Computed values

When the (100) surface of RhPdAs (space group P4/nmm) (9.6 Å film) is calculated with HSE06, the E_vac − EF is 4.80 eV.

We ran r2SCAN on YPdGa2 (010) (space group Cmcm) (15.0 Å film) and found that its E_vac − EF is 3.34 eV.

When Ti3Rh2Pt2 (001) (space group C2/m) (12.6 Å film) is calculated with PBEsol, the E_vac − EF is 4.50 eV.

We ran r2SCAN+SOC on Hf2RuAu6 (100) (space group C2/m) (12.0 Å film) and found that its E_vac − EF is 4.45 eV.

We ran MVS on Mg2LaPd (110) (space group Cmcm) (11.9 Å film) and found that its E_vac − EF is 3.65 eV.

When Hf3Si2 (100) (space group P4/mbm) (17.4 Å film) is calculated with LDA, the E_vac − EF is 4.07 eV.

We ran HSE06 on a slab model of the (10-11) surface of PtAg2 (about 11 Å thick ({511} on the underlying cubic axes)) and found that its E_vac − EF is 4.49 eV.

When LaRh2P2 (100) (space group P4/nmm) (6.2 Å film) is calculated with vdW-DF3-opt2, the E_vac − EF is 4.03 eV.

When Au3AgIn5 (100) (space group I-4m2) (6.9 Å film) is calculated with HSE06, the E_vac − EF is 4.18 eV.

When HfZrMo (100) (space group I4mm) (5.0 Å film) is calculated with PBEsol, the E_vac − EF is 3.55 eV.

When TaAl (11-20) (space group P63/mmc) (8.7 Å film) is calculated with TM, the E_vac − EF is 3.76 eV.

We ran PBEsol on a slab model of the (110) surface of TaNiAl2 (about 8 Å thick (on the ordered crystal's own axes), with Ge for the outermost Al) and found that its E_vac − EF is 4.24 eV.